DFT results

compound & case & theory & remark & adsorption energy before reaction (negative if bound) [eV] & energy of reaction between isolated reactants and isolated products [eV] & reaction energy from separated reactants to adsorbed products, before desorption [eV] & E$_{des}$ of the gaseous product [eV] \\
\hline
stepped H-terminated 4H-SiC(000$\bar{1}$) surface with bilayer-high steps & reaction NH2(g) + H* → NH3(g) (abstraction by a radical) at a surface Si atom at a step's edge, surface cell area 2.62 nm² & ωB97M-V//r2SCAN+rVV10 & not checked against measurements & -0.19 & -0.82 & -1.05 & 0.24 \\